crystal & system & method & remark & intrinsic domain-wall motion barrier (no defect) for the same wall area [eV] \\
\hline
paired Sc_Al and V_N at the 180° DW on (10-10) in wz-AlN & IDB* (zigzag) domain wall, total defect charge q = +1, defect at x, y, z = (0.333, 0.667, 0) and (0.333, 0.667, 0.5) in the non-polar parent phase cell, one per 93 Å² of wall area, no bowing or kinks during wall motion & r2SCAN on r2SCAN+rVV10 geometries & not checked against measurements & 3.110 \\
Al_Hf–V_O pair at the 180° domain wall lying in the (100) plane of the polar o-phase (Pca2₁) of HfO2 & wall without tetragonal-mode reversal or polar-layer shift, moving with O kept inside its metal tetrahedron, one q = +1 complex per 51 Å² of wall, located at (0, 0, 0) and (0.25, -0.25, -0.25) in the non-polar parent cell, 3-fold O site & r2SCAN on r2SCAN+rVV10 geometries & not checked against measurements; depends on the cell's width & 0.321 \\
substitutional Gd_Hf defect at the (110) 180° domain wall of Pca2_1 Hf0.5Zr0.5O2 & with the tetragonal pattern reversed and the polar layers in register, cations ordered in planes that alternate along c, charge -1, defect at (0.5, 0.5, 0) of the non-polar parent's cell, one defect per 74 Å² of wall, wall moving with oxygen crossing the cation plane & r2SCAN+rVV10 & not checked against measurements; depends on the cell's width & 0.245 \\
Fe in place of Ti paired with a vacancy of O at the head-to-tail 90° domain wall on (101) in tetragonal PbTiO3 & charge +1, defect at (0.5, 0.5, 0.5) and (0.5, 0.5, 1) of the non-polar parent's cell, one defect per 89 Å² of wall & PBEsol on r2SCAN+rVV10 geometries & not checked against measurements; a lower bound & 0.047 \\